Computed values

| Crystal | Symmetry | System | measured | Theory | Calculated E_gap [eV] |
|---|---|---|---|---|---|
| Ti2PtAl3 | Cmmm | (010) surface, 12.0 Å film | - | DFT-PBEsol | 0.00 |
| Ca5ZnIn4(110) surface | #123 | 8.0 Å thick layer | - | DFT (LDA) | 0.00 |
| SrPdAl3(100) surface | #107 | 8.7 Å thick layer | - | DFT-HSE06 | 0.00 |
| Ca2VO4 | #55 | - | - | HSEsol | 3.04 |
| RbLiZnO2 | I-4m2 | (100) surface, 3.5 Å film | - | DFT-HSE06 | 3.24 |
| MgY4In3 | #139 | - | - | DFT-HSE06 | 0.00 |
| SnGeSe3 | #14 | - | - | DFT-HSE06 | 1.48 |
| NpOs2Si2 | #139 | - | - | DFT-HSE06 | 0.00 |
| Ni4ZnAl3(110) surface | #123 | 8.1 Å thick layer | - | DFT-r2SCAN | 0.00 |
| YBiO2I2 | #99 | - | - | DFT (LDA) | 1.68 |
| Hg2NbF6(10-10) surface | #162 | 13.0 Å thick layer | - | DFT-HSE06 | 0.00 |
| IrPTe | Pmn21 | - | - | OFR2 | 0.34 |
| SrCa2Cu9(100) surface | #12 | 8.4 Å thick layer | - | DFT-r2SCAN | 0.00 |
| TaV2Si6 | C222 | - | - | DFT-HSE06 | 0.00 |
| SrCaAu2Zn2 | P-3m1 | (11-20) surface, 9.0 Å film | - | DFT (LDA) | 0.00 |
| CaAgGa4(110) surface | #12 | 15.3 Å thick layer | - | DFT-HSE06 | 0.00 |
| cristobalite SiO2(101) surface | #92 | 8.2 Å thick layer | bulk SiO2 (phase not stated): band gap = 9.0 eV (300 K) | r2SCAN+D4 | 6.28 |
| PtAg3 | - | (010) surface slab, slab thickness ca. 8 Å, Miller indices {110} in the underlying cubic lattice, Cu substitution at the outermost Ag positions | - | DFT-PBEsol | 0.00 |
| Mg3Y3PtSi2 | #189 | - | - | SCAN+rVV10 | 0.00 |
| MgCd4S3Te2(100) surface | #119 | 8.6 Å thick layer | - | TM | 1.45 |
| Au3In4Sb2(010) surface | #71 | 9.4 Å thick layer | - | HISS | 0.00 |
| YNi2Al2 | #139 | - | - | DFT-PBEsol | 0.00 |
| MgVN2(11-20) surface | #166 | 7.2 Å thick layer | - | DFT-r2SCAN | 0.00 |
| Au7Cd2Ag | #8 | - | - | DFT-PBEsol | 0.00 |
| V3Mo(110) surface | #63 | 14.6 Å thick layer | - | HSEsol | 0.00 |
| KSnH(010) surface | #11 | 9.2 Å thick layer | - | sX-LDA | 0.36 |
| MgPbSSe | P-6m2 | (11-20) surface, 7.9 Å film | - | DFT-PBEsol | 1.62 |
| SrMg2P2(11-20) surface | #164 | 8.6 Å thick layer | - | HSE12s | 2.19 |
| ordered GaSe0.375S0.625 | #8 | - | - | rev-vdW-DF2 | 1.13 |
| Pt5Sn(100) surface | #65 | 10.0 Å thick layer | - | DFT-PBEsol | 0.00 |
| Ca2PtSi | #11 | - | - | vdW-DF3-opt1 | 0.00 |
| Zr2ZnSi | #38 | - | - | DFT-PBEsol | 0.00 |